First-principles data

compound; space group; system; functional; result
KIrF6; R-3m; (11-20) facet, 15.2-Å-thick slab; HISS; theoretical electronic band gap 2.6 eV
CsMnBiCl6; P312; -; r²SCAN; atomic volume 35 Å^3/atom